* vacancy-compensated Zn-doped Pca2₁ Hf₀.₅Zr₀.₅O₂, Zn on 3.12% of cation sites and vacancies on 1.56% of O sites, (001) film at +2% biaxial strain, one quasi-random Zr16Hf15ZnO63 cell, single domain, axis 1 the long one and 3 along the polarization as counted from fluorite: DFT-LDA (remark: not checked against measurements) 33 component of the piezoelectric stress tensor e -1.98 C m⁻², 31 component of the piezoelectric stress tensor e -2.10 C m⁻², 32 component of the piezoelectric stress tensor e -1.71 C m⁻², 15 component of the piezoelectric stress tensor e -0.37 C m⁻², 24 component of the piezoelectric stress tensor e 0.57 C m⁻²
* o-ZrO₂ (Pca2₁, polar), (101) film at +3% biaxial strain, single domain, axis 1 the long one and 3 along the polarization as counted from fluorite: r2SCAN meta-GGA (remark: not checked against measurements; functionals disagree widely) 33 component of the piezoelectric stress tensor e -3.70 C m⁻²
* wurtzite Al0.67Sc0.33N with Mg on 4.17% of the cation sites and Ti on 4.17% of the cation sites, stress-free, one quasi-random Al28Sc16Ti2Mg2N48 cell, single domain: r2SCAN meta-GGA (remark: not checked against measurements) 33 component of the piezoelectric stress tensor e 2.58 C m⁻², 31 component of the piezoelectric stress tensor e -0.68 C m⁻², 15 component of the piezoelectric stress tensor e -0.21 C m⁻², effective e31 of a clamped film -2.43 C m⁻²
* Lu,Ta-codoped polar orthorhombic ZrO₂ (Pca2₁) with 3.12% Lu and 3.12% Ta on the cation sites, stress-free, one quasi-random Zr30LuTaO64 cell, single domain, axis 1 the long one and 3 along the polarization as counted from fluorite: GGA-PBEsol (remark: not checked against measurements) 33 component of the piezoelectric stress tensor e -1.54 C m⁻², 31 component of the piezoelectric stress tensor e -1.64 C m⁻², 32 component of the piezoelectric stress tensor e -1.77 C m⁻², 15 component of the piezoelectric stress tensor e -0.26 C m⁻², 24 component of the piezoelectric stress tensor e 0.78 C m⁻²
* (Mg, Zr)-codoped wurtzite AlN (12.5% and 12.5% of cation sites, respectively) with alternating doped and undoped basal planes, stress-free, Al36Mg6Zr6N48 cell, single domain: DFT-LDA (remark: not checked against measurements) 33 component of the piezoelectric stress tensor e 1.96 C m⁻², 31 component of the piezoelectric stress tensor e -0.67 C m⁻², 15 component of the piezoelectric stress tensor e -0.42 C m⁻², effective e31 of a clamped film -1.55 C m⁻²
* vacancy-compensated Zn-doped Pca2₁ ZrO₂, Zn on 3.12% of cation sites and vacancies on 1.56% of O sites, (111) film at 0% biaxial strain, one quasi-random Zr31ZnO63 cell, single domain, axis 1 the long one and 3 along the polarization as counted from fluorite: GGA-PBEsol (remark: not checked against measurements) 33 component of the piezoelectric stress tensor e -1.45 C m⁻², 31 component of the piezoelectric stress tensor e -1.56 C m⁻², 32 component of the piezoelectric stress tensor e -1.82 C m⁻², 15 component of the piezoelectric stress tensor e -0.23 C m⁻², 24 component of the piezoelectric stress tensor e 0.72 C m⁻²
* wurtzite AlN with Mg on 16.7% of the cation sites and Si on 16.7% of the cation sites, (0001) film at +2% biaxial strain, one quasi-random Al32Mg8Si8N48 cell, single domain: GGA-PBEsol (remark: not checked against measurements) 33 component of the piezoelectric stress tensor e 1.95 C m⁻², 31 component of the piezoelectric stress tensor e -0.50 C m⁻², 15 component of the piezoelectric stress tensor e -0.20 C m⁻², effective e31 of a clamped film -1.25 C m⁻²
* polar orthorhombic (Pca21) Hf0.5Zr0.5O2 with Y on 6.25% of the cation sites, Ga on 6.25% of the cation sites and compensating vacancies on 3.12% of the O sites, stress-free, one quasi-random Hf14Zr14Y2Ga2O62 cell, single domain, axis 1 the long one and 3 along the polarization as counted from fluorite: r2SCAN+rVV10 (remark: not checked against measurements) 33 component of the piezoelectric stress tensor e -1.10 C m⁻², 31 component of the piezoelectric stress tensor e -0.84 C m⁻², 32 component of the piezoelectric stress tensor e -1.72 C m⁻², 15 component of the piezoelectric stress tensor e 0.00 C m⁻², 24 component of the piezoelectric stress tensor e 0.70 C m⁻²
* wurtzite ZnO with 4.17% Li and 4.17% B on the cation sublattice, stress-free, one quasi-random Zn44Li2B2O48 cell, single domain: r2SCAN meta-GGA (remark: not checked against measurements) 33 component of the piezoelectric stress tensor e 1.21 C m⁻², 31 component of the piezoelectric stress tensor e -0.61 C m⁻², 15 component of the piezoelectric stress tensor e -0.48 C m⁻², effective e31 of a clamped film -1.19 C m⁻²
* polar orthorhombic (Pca21) Hf0.5Zr0.5O2 with uncompensated vacancies on 3.12% of the O sites, (111) film at +2% biaxial strain, one quasi-random Hf16Zr16O62 cell, single domain, axis 1 the long one and 3 along the polarization as counted from fluorite: DFT-LDA (remark: not checked against measurements) 33 component of the piezoelectric stress tensor e -1.76 C m⁻², 31 component of the piezoelectric stress tensor e -1.54 C m⁻², 32 component of the piezoelectric stress tensor e -1.53 C m⁻², 15 component of the piezoelectric stress tensor e -0.24 C m⁻², 24 component of the piezoelectric stress tensor e 0.77 C m⁻²
* o-Hf₀.₅Zr₀.₅O₂ (Pca2₁, polar), (001) film at -1% biaxial strain, one quasi-random Hf16Zr16O64 cell, single domain, axis 1 the long one and 3 along the polarization as counted from fluorite: r2SCAN meta-GGA (remark: not checked against measurements) 33 component of the piezoelectric stress tensor e -1.04 C m⁻², 31 component of the piezoelectric stress tensor e -1.38 C m⁻², 32 component of the piezoelectric stress tensor e -1.62 C m⁻², 15 component of the piezoelectric stress tensor e -0.17 C m⁻², 24 component of the piezoelectric stress tensor e 0.75 C m⁻²
* gallium-doped wurtzite Al₀.₆₇Sc₀.₃₃N (8.33% of cation sites), (0001) film at -1% biaxial strain, one quasi-random Al28Sc16Ga4N48 cell, single domain: r2SCAN meta-GGA (remark: not checked against measurements) 33 component of the piezoelectric stress tensor e 1.99 C m⁻², 31 component of the piezoelectric stress tensor e -0.72 C m⁻², 15 component of the piezoelectric stress tensor e -0.31 C m⁻², effective e31 of a clamped film -1.81 C m⁻²
* Pca21-phase ZrO₂ with Ta on 12.5% and vacancies on 3.12% of the cation sites, the vacancies compensating the dopant charge, stress-free, one quasi-random Zr27Ta4O64 cell, single domain, axis 1 the long one and 3 along the polarization as counted from fluorite: DFT-LDA (remark: not checked against measurements) 33 component of the piezoelectric stress tensor e -2.03 C m⁻², 31 component of the piezoelectric stress tensor e -1.35 C m⁻², 32 component of the piezoelectric stress tensor e -1.70 C m⁻², 15 component of the piezoelectric stress tensor e -0.16 C m⁻², 24 component of the piezoelectric stress tensor e 0.88 C m⁻²
* vacancy-compensated Mg-doped Pca2₁ ZrO₂, Mg on 3.12% of cation sites and vacancies on 1.56% of O sites, (001) film at +2% biaxial strain, one quasi-random Zr31MgO63 cell, single domain, axis 1 the long one and 3 along the polarization as counted from fluorite: GGA-PBEsol (remark: not checked against measurements) 33 component of the piezoelectric stress tensor e -2.00 C m⁻², 31 component of the piezoelectric stress tensor e -2.71 C m⁻², 32 component of the piezoelectric stress tensor e -2.05 C m⁻², 15 component of the piezoelectric stress tensor e -0.52 C m⁻², 24 component of the piezoelectric stress tensor e 0.58 C m⁻²
* calcium-doped wurtzite ZnO (8.33% of cation sites), (0001) film at -1% biaxial strain, one quasi-random Zn44Ca4O48 cell, single domain: r2SCAN+rVV10 (remark: not checked against measurements) 33 component of the piezoelectric stress tensor e 1.33 C m⁻², 31 component of the piezoelectric stress tensor e -0.72 C m⁻², 15 component of the piezoelectric stress tensor e -0.54 C m⁻², effective e31 of a clamped film -1.49 C m⁻²
* B4-type GaN with 41.7% of its cation sites occupied by Sc, columnar dopant ordering along the c axis, stress-free, Ga28Sc20N48 cell, single domain: GGA-PBEsol (remark: not checked against measurements) 33 component of the piezoelectric stress tensor e 1.93 C m⁻², 31 component of the piezoelectric stress tensor e -0.54 C m⁻², 15 component of the piezoelectric stress tensor e -0.25 C m⁻², effective e31 of a clamped film -1.70 C m⁻²